compound & case & functional & remark & spacing between cation layers 1 and 2 (counted from the surface, mean of both faces) [Å] & spacing between cation layers 2 and 3 (counted from the surface, mean of both faces) [Å] \\
\hline
a free-standing (111) film of 5 cation layers cut from cubic (Fm-3m) HfO2 & bare, held to its symmetry & r²SCAN+rVV10 & not checked against measurements; keeps its phase only while its symmetry is held & 2.866 & 2.919 \\